Calculated properties

LaRuGe₃ in I4mm
functional: DFT-r2SCAN
volume: 20 Å³/atom

Mn2FeAl3 in P4/mmm, +2% biaxial strain in the (001) plane, other dimensions held
functional: SOGGA
density of states within about 0.4 eV of the Fermi level: 0.896 states/eV per atom
largest spin moment on one atom: 2.145 μB